DD-PBE0 + transition-state theory with r²SCAN prefactors predicts that oxygen vacancy in amorphous In–Ga–O (In:Ga = 2:1) (180-atom sample no. 3) (remark: a learned potential made the glass; not checked against measurements) has a log10 of the defect's diffusivity in cm²/s (charge +2, at 100 °C) of -17.7, a log10 of the defect's diffusivity in cm²/s (charge +2, at 200 °C) of -13.9, a log10 of the defect's diffusivity in cm²/s (charge +2, at 300 °C) of -11.5 and a log10 of the defect's diffusivity in cm²/s (charge +2, at 400 °C) of -9.8.

HSE06-D3(BJ)//r²SCAN+rVV10 predicts that the reaction SiH2Cl* → SiHCl* + H* (decomposition of an adsorbed fragment; the group's H moves to a surface Si atom that is two bonds from its site, and its Si atom bonds to a surface Ge atom that is two bonds from its site) at the two atoms of one dimer (Si-SiH2Cl and Si-Cl) on otherwise adsorbate-free Si0.5Ge0.5(001) 2×1 surface, epitaxially strained to Si (−2.0%) (2.36 nm² cell) (remark: not checked against measurements; one random arrangement of the alloy) has a reaction energy (to the product, at the best site found) of -0.59 eV.

RPBE predicts that Sc guest atoms at the symmetric (10-11)[1-210] tilt boundary of hcp Ru (1.52 solute atoms per nm²) (remark: the same calculation in r2SCAN missed its lab check) has a segregation energy from its most stable site in bulk Ru (negative if bound) (most stable site) of -0.46 eV.

DFT (PBEsol) gives Va_Co-mediated Ta_Co diffusion in alpha-Co (path: the lowest for long-range travel) (remark: a rival form or path lies close; the same calculation in RPBE missed its lab check) a migration volume (positive if pressure raises the barrier) of 2.2 Å³, a slope of the migration barrier with tensile biaxial strain in the (001) plane of -26 meV/%, a slope of the migration barrier with tensile strain under uniaxial stress along [100] (minimum over orientations) of -52 meV/% and a slope of the migration barrier with tensile strain under uniaxial stress along [100] (maximum over orientations) of 57 meV/%.

CCSD(T)//ωB97X-D3(BJ) gives dissociative attachment (e + CdS → Cd + S⁻, gas phase) (remark: not checked against measurements) a thermochemical threshold energy at 0 K of -1.04 eV.

PBEsol at r²SCAN's lattice predicts that Hf replacing Si neighboring C replacing O in alpha-quartz SiO2 (space group P3_221, No. 154) (charge +1, C1 symmetry, local vibrational mode: the only one, mainly a stretch of O-C) (remark: its lab check passed, but had no case like this) has a harmonic wavenumber of 1331 cm-1.

RPBE//r²SCAN+rVV10 predicts that the reaction Si2H6(g) → SiH3* + SiH3* (dissociative adsorption) at the two atoms of the upper terrace's last dimer (bare Si and bare Si) on Si(001)-(2×1) with SB steps having rebonded edges and H passivation away from the reaction site (4.73 nm² cell) (remark: not checked against measurements) has an adsorption energy before reaction (negative if bound) of 0.11 eV and a reaction energy (from the separated reactants to the product) of -1.89 eV.

rev-vdW-DF2 predicts that the elementary step CH3C(CH)N* + * → CH3CCH* + N* on Mo3Si(110) with Si termination (remark: this method missed its lab check) has an activation barrier from the adsorbed reactant of 1.38 eV.